Computed values

According to transition-state theory on RPBE//r²SCAN+rVV10, the reaction O-W(NtBu)2(NMe2)* + H2 → O-WH(NtBu)2* + HNMe2 (co-reactant's ligand exchange; following O-H* + W(NtBu)2(NMe2)2 → O-W(NtBu)2(NMe2)* + HNMe2; the grafted W is bonded to one O of the surface) on α-cristobalite SiO2(101) with a single-silanol density of 4.9 nm⁻² (A_cell = 1.63 nm²) (remark: r2SCAN+rVV10 missed its lab check on barriers) has a log10 of the barrier-crossing rate in s⁻¹ per vacant site from the gas phase at 100 °C and 1 Torr of -20.2, a log10 of the barrier-crossing rate in s⁻¹ per vacant site from the gas phase at 200 °C and 1 Torr of -15.2, a log10 of the barrier-crossing rate in s⁻¹ per vacant site from the gas phase at 300 °C and 1 Torr of -11.9 and a log10 of the barrier-crossing rate in s⁻¹ per vacant site from the gas phase at 400 °C and 1 Torr of -9.6.
According to transition-state theory on r²SCAN+rVV10, the reaction Si3H8(g) → Si3H7* + H* (dissociative adsorption) at neighbouring atoms of two dimers in one row (bare Ge and bare Ge) on clean Ge(001)-2×1 (2.56 nm² cell) (remark: this method missed its lab check on barriers) has a log10 r (r in s⁻¹ per free site), from the gas phase at 1 Torr and 300 °C of 1.5, a log10 r (r in s⁻¹ per free site), from the gas phase at 1 Torr and 400 °C of 1.3, a log10 r (r in s⁻¹ per free site), from the gas phase at 1 Torr and 500 °C of 1.1, a log₁₀ of the first-order rate constant for reaction from the adsorbed state, in s⁻¹, at 300 °C of 8.3, a log₁₀ of the first-order rate constant for reaction from the adsorbed state, in s⁻¹, at 400 °C of 9.0 and a log₁₀ of the first-order rate constant for reaction from the adsorbed state, in s⁻¹, at 500 °C of 9.5.